Simulation summary

PBEsol ΔSCF on r2SCAN+rVV10 geometries predicts that a surface W atom (bonded to 10 W, and to O of the adsorbate; level with the adsorbate-free surface's top heavy atom) beside the adsorbed product of the step MoO2Cl2 → MoO2Cl* + Cl* on bare W(110) (coverage 0.88 per nm²) (remark: its lab check passed, but had no case like this; the product may have lower forms) has a W 4f7/2 core-level binding energy (CLBE, Fermi-level reference, aligned to one measured peak) of 31.22 eV and a W 4f7/2 binding energy shift relative to the substrate peak of -0.17 eV.